DFT results

compound, space group, functional, result
Rb2InGaAs2O, "Cm, monoclinic", DFT-HSE06, calculated band gap 1.64 eV
Li2HgGeTe2S2, C2, DFT-r2SCAN, electron effective mass 0.57 m_e